Compound & Symmetry & Method & Atomic volume [Å³ per atom] \\
\hline
Sc2GeSe & I41/amd & r²SCAN & 20.8 \\